Computed values

Within ωB97M-V/SMD//B3LYP-D4, the first transition state in the aqueous oxidation of the Si-P bond of Si(OH)3-PH2 (a cluster model of phosphorus-doped silicon) by peracetic acid (3 further explicit waters, etchant at 1 mol/L, multistep oxidation; at this point: P-O forms, O-O breaks and H transfer) is found to have a Si-P Wiberg bond order (bond to the leaving group) of 0.85, an intrinsic atomic orbital charge on the central Si of 1.67 e and an intrinsic atomic orbital charge on the leaving P of -0.08 e.